Calculated properties

crystal; space group; system; method; remark; result
SrSb4O6Br2; I4/mmm; (001)-plane biaxial strain: +1.5%; rVV10; -; "energy relative to the unstrained cell 4.277 meV/atom; mean in-plane stress, positive in tension 2.425 GPa"
Ca4CoNi3Ga8; Cm; cell parameters taken from Ba4CoNi3Ga8; HSEsol; -; density of states within about 0.4 eV of the Fermi level 0.475 states/eV per atom
VMoPt14; Imm2; -; HSE; doubtful: it includes the strain energy of another functional's geometry; formation energy -0.1 eV per atom
C16H28CuN2O2; C2/c; -; rVV10; -; largest spin moment on one atom 0.538 μB